DFT results

## K2PdBr6 (potassium hexabromopalladate(IV)) (Fm-3m), temperature: 300, doping: 20
r2SCAN results
conductivity mass with 10²⁰ electrons per cm³ at 300 K: 0.45 mₑ
complexity factor with 10²⁰ electrons per cm³ at 300 K: 2.6
peak power factor with electrons at 300 K for 10 fs along the best axis: 7.4 μW/(cm K²)
conductivity mass with 10²⁰ holes per cm³ at 300 K: 1.27 mₑ
complexity factor with 10²⁰ holes per cm³ at 300 K: 7.2
peak power factor with holes at 300 K for 10 fs along the best axis: 29.9 μW/(cm K²)

## zinc-blende mercury selenide (F-43m), temperature: 300, doping: 20
PBEsol results
conductivity mass with 10²⁰ electrons per cm³ at 300 K: 0.29 mₑ
complexity factor with 10²⁰ electrons per cm³ at 300 K: 0.8
conductivity mass with 10²⁰ holes per cm³ at 300 K: 0.66 mₑ
complexity factor with 10²⁰ holes per cm³ at 300 K: 1.7
peak power factor with holes at 300 K for 10 fs along the best axis: 5.6 μW/(cm K²)

## Bi2KLiZn2 (P-3m1), temperature: 300, doping: 20
r2SCAN with spin-orbit coupling results
conductivity mass with 10²⁰ electrons per cm³ at 300 K: 0.15 mₑ
peak power factor with electrons at 300 K for 10 fs: 11.9 μW/(cm K²)
peak power factor with electrons at 300 K for 10 fs along the best axis: 17.6 μW/(cm K²)
conductivity mass with 10²⁰ holes per cm³ at 300 K: 0.21 mₑ
peak power factor with holes at 300 K for 10 fs: 26.1 μW/(cm K²)
peak power factor with holes at 300 K for 10 fs along the best axis: 37.6 μW/(cm K²)

## H6Na2Pt (Fm-3m), temperature: 300, doping: 20
r2SCAN results
conductivity mass with 10²⁰ electrons per cm³ at 300 K: 0.44 mₑ
complexity factor with 10²⁰ electrons per cm³ at 300 K: 2.9
peak power factor with electrons at 300 K for 10 fs along the best axis: 8.3 μW/(cm K²)
conductivity mass with 10²⁰ holes per cm³ at 300 K: 1.37 mₑ
complexity factor with 10²⁰ holes per cm³ at 300 K: 5.6
peak power factor with holes at 300 K for 10 fs along the best axis: 31.8 μW/(cm K²)

## AgFHoP (P4/nmm), temperature: 300, doping: 20
r2SCAN results
conductivity mass with 10²⁰ electrons per cm³ at 300 K: 0.26 mₑ
complexity factor with 10²⁰ electrons per cm³ at 300 K: 1.2
peak power factor with electrons at 300 K for 10 fs along the best axis: 3.3 μW/(cm K²)
conductivity mass with 10²⁰ holes per cm³ at 300 K: 0.42 mₑ
complexity factor with 10²⁰ holes per cm³ at 300 K: 3.9
peak power factor with holes at 300 K for 10 fs along the best axis: 16.5 μW/(cm K²)

## HoCuPF (P4/nmm), temperature: 300, doping: 20
r2SCAN results
remark: 4f levels left out
conductivity mass with 10²⁰ electrons per cm³ at 300 K: 0.27 mₑ
complexity factor with 10²⁰ electrons per cm³ at 300 K: 1.4
conductivity mass with 10²⁰ holes per cm³ at 300 K: 0.47 mₑ
complexity factor with 10²⁰ holes per cm³ at 300 K: 3.6
peak power factor with holes at 300 K for 10 fs along the best axis: 12.8 μW/(cm K²)

## MgS2 (Pa-3), temperature: 300, doping: 20
r2SCAN results
conductivity mass with 10²⁰ electrons per cm³ at 300 K: 0.90 mₑ
complexity factor with 10²⁰ electrons per cm³ at 300 K: 8.8
peak power factor with electrons at 300 K for 10 fs: 34.2 μW/(cm K²)
peak power factor with electrons at 300 K for 10 fs along the best axis: 34.2 μW/(cm K²)
ratio of the best axis's peak power factor with electrons at 300 K to the worst axis's at that doping: 1.0
conductivity mass with 10²⁰ holes per cm³ at 300 K: 1.10 mₑ

## AuClTe2 (Cmcm), temperature: 300, doping: 20
r2SCAN results
conductivity mass with 10²⁰ electrons per cm³ at 300 K: 0.42 mₑ
complexity factor with 10²⁰ electrons per cm³ at 300 K: 3.7
conductivity mass with 10²⁰ holes per cm³ at 300 K: 0.16 mₑ
complexity factor with 10²⁰ holes per cm³ at 300 K: 2.1
two-signed Seebeck coefficient at 300 K: 0 μV/K

## Bi2MgNi2Zr (I-42d), temperature: 300, doping: 20
r2SCAN with spin-orbit coupling results
conductivity mass with 10²⁰ electrons per cm³ at 300 K: 0.95 mₑ
peak power factor with electrons at 300 K for 10 fs: 16.4 μW/(cm K²)
peak power factor with electrons at 300 K for 10 fs along the best axis: 18.2 μW/(cm K²)
conductivity mass with 10²⁰ holes per cm³ at 300 K: 0.57 mₑ
peak power factor with holes at 300 K for 10 fs: 3.9 μW/(cm K²)
peak power factor with holes at 300 K for 10 fs along the best axis: 4.1 μW/(cm K²)

## AsAuCa (P6_3/mmc), temperature: 300, doping: 20
r2SCAN results
conductivity mass with 10²⁰ electrons per cm³ at 300 K: 0.14 mₑ
complexity factor with 10²⁰ electrons per cm³ at 300 K: 5.5
conductivity mass with 10²⁰ holes per cm³ at 300 K: 0.12 mₑ
complexity factor with 10²⁰ holes per cm³ at 300 K: 4.4
two-signed Seebeck coefficient at 300 K: 0 μV/K

## AlGaO3 (R-3), temperature: 300, doping: 20
r2SCAN results
conductivity mass with 10²⁰ electrons per cm³ at 300 K: 0.38 mₑ
complexity factor with 10²⁰ electrons per cm³ at 300 K: 0.9
peak power factor with electrons at 300 K for 10 fs: 2.4 μW/(cm K²)
peak power factor with electrons at 300 K for 10 fs along the best axis: 2.5 μW/(cm K²)
ratio of the best axis's peak power factor with electrons at 300 K to the worst axis's at that doping: 1.0
conductivity mass with 10²⁰ holes per cm³ at 300 K: 2.26 mₑ

## SrH2 (strontium hydride) (I4/mmm), temperature: 300, doping: 20
r2SCAN results
conductivity mass with 10²⁰ electrons per cm³ at 300 K: 0.43 mₑ
complexity factor with 10²⁰ electrons per cm³ at 300 K: 7.5
peak power factor with electrons at 300 K for 10 fs along the best axis: 26.7 μW/(cm K²)
conductivity mass with 10²⁰ holes per cm³ at 300 K: 0.33 mₑ
complexity factor with 10²⁰ holes per cm³ at 300 K: 1.2
peak power factor with holes at 300 K for 10 fs along the best axis: 6.6 μW/(cm K²)

## H6InK2Rh (Fm-3m), temperature: 300, doping: 20
r2SCAN results
conductivity mass with 10²⁰ electrons per cm³ at 300 K: 0.28 mₑ
complexity factor with 10²⁰ electrons per cm³ at 300 K: 34.3
peak power factor with electrons at 300 K for 10 fs along the best axis: 70.7 μW/(cm K²)
complexity factor with 10²⁰ holes per cm³ at 300 K: 4.1
peak power factor with holes at 300 K for 10 fs along the best axis: 7.1 μW/(cm K²)

## BeN2Sr2 (I4/mmm), temperature: 300, doping: 20
r2SCAN with spin-orbit coupling results
conductivity mass with 10²⁰ electrons per cm³ at 300 K: 0.38 mₑ
peak power factor with electrons at 300 K for 10 fs: 2.4 μW/(cm K²)
peak power factor with electrons at 300 K for 10 fs along the best axis: 3.4 μW/(cm K²)
conductivity mass with 10²⁰ holes per cm³ at 300 K: 1.13 mₑ
peak power factor with holes at 300 K for 10 fs: 15.3 μW/(cm K²)
peak power factor with holes at 300 K for 10 fs along the best axis: 23.2 μW/(cm K²)

## Li2TbGa (Fm-3m), temperature: 300, doping: 20
PBEsol results
remark: 4f levels left out
conductivity mass with 10²⁰ electrons per cm³ at 300 K: 0.27 mₑ
complexity factor with 10²⁰ electrons per cm³ at 300 K: 9.8
conductivity mass with 10²⁰ holes per cm³ at 300 K: 0.35 mₑ
complexity factor with 10²⁰ holes per cm³ at 300 K: 4.5